Simulation summary

Formula, System, Functional, Remark, Result
clean (110) surface of RuAl, "Ru atom (bonded to 7 C, and to 2 Al of the surface) of intact adsorbed tricarbonyl(2,3-dimethylbutadiene)ruthenium, adsorbed at a surface density of 1.00 × 10¹⁴ per cm²", r2SCAN on r2SCAN+rVV10 geometries, "at best metastable, as a reacted form is lower", net Bader charge of the ruthenium atom in the ground state 0.24 e; Bader charge of Ru with the core hole (hole charge included) -0.04 e; Bader electrons gained by the adsorbate upon core-hole creation (overestimates the charge transfer) 0.91
tetragonal SnP, "(100) single crystal, transport along [010], fully diffuse surface scattering (p = 0)", r2SCAN + a Boltzmann size-effect model, not checked against measurements; its bulk resistivity comes from a calculation that missed its lab check, 295 K resistivity of a 5 nm-thick film 20.8 μΩ-cm; 295 K resistivity of a 10 nm-thick film 13.4 μΩ-cm; 295 K resistivity of a 20 nm-thick film 9.49 μΩ-cm
breakdown of CCCHCCC already adsorbed on Al/Ir-terminated IrAl(110) into CCHCC* and C2*, -, rev-vdW-DF2, -, TS bond distance of the cleaving C–C bond 2.06 Å; magnitude of the imaginary frequency at the transition state in the rigid-slab approximation 505 cm-1; net Bader charge on the adsorbate in the activated complex -2.34 e; ZPE correction to the forward barrier -0.07 eV
reduced-density amorphous InGaZnO₄ (ρ = 4.75 g cm⁻³), "O atom (bonded to 2 In and 2 Zn; 3.76 Å from the defect) at interstitial H (charge +1; as a hydroxyl; nearest metals In at 2.6 Å, In at 2.6 Å, Ga at 2.8 Å, Zn at 3.4 Å and In at 3.5 Å)", r2SCAN meta-GGA, such values missed their lab check; a learned potential made the glass, ¹⁷O quadrupole coupling constant (C_Q) 2.54 MHz; EFG asymmetry parameter η 0.83